1. amorphous In-Zn oxide (In:Zn = 1:5), Zn atom (bonded to 4 O; 3.38 Å from the defect) at interstitial H (charge -1; as H on metal; nearest metals Zn at 1.6 Å, In at 1.9 Å, Zn at 2.2 Å, Zn at 3.1 Å and In at 3.2 Å): r²SCAN (remark: such values missed their lab check; a learned potential made the glass; usually not the lowest form at this charge; includes a lasting rearrangement of the glass) quadrupole coupling C_Q of ⁶⁷Zn 26.3 MHz, field-gradient asymmetry η 0.46
2. amorphous In-Zn-O with In:Zn = 1:2, Zn atom (bonded to 4 O at 1.97 to 2.00 Å), undefected host, quenched structure no. 3: HSE06 on r2SCAN geometries (remark: such values missed their lab check; a learned potential made the glass) quadrupole coupling C_Q of ⁶⁷Zn -16.3 MHz
3. amorphous Ga-Zn oxide (Ga:Zn = 1:1), Zn atom (with a share of the trapped electrons; neighbours O at 1.90 and 2.01 Å; nearest metal Zn at 2.38 Å; 1.88 Å from the defect) at an O vacancy (charge 0; the missing O was bonded to 4 Zn; nearest metals Zn at 1.8 Å, Zn at 1.8 Å, Zn at 1.9 Å, Zn at 3.0 Å and Ga at 3.3 Å): r²SCAN (remark: such values missed their lab check; a learned potential made the glass) quadrupole coupling C_Q of ⁶⁷Zn 41.3 MHz, field-gradient asymmetry η 0.66
4. amorphous phase of In-Ga-Zn-O with 2:1:3 cation stoichiometry, Zn atom (bonded to 4 O; 3.60 Å from the defect) at an O vacancy holding one H (charge -1; as H on metal; the missing O was bonded to 3 In and 1 Zn; nearest metals In at 2.0 Å, Zn at 2.4 Å, In at 2.4 Å, In at 2.5 Å and Zn at 2.9 Å): LAK on r2SCAN geometries (remark: such values missed their lab check; a learned potential made the glass; metals trap two of the electrons, and in HSE06 such forms are almost never as stable as charge +1; includes a lasting rearrangement of the glass; the sign means little, as η is near 1) quadrupole coupling C_Q of ⁶⁷Zn 18.3 MHz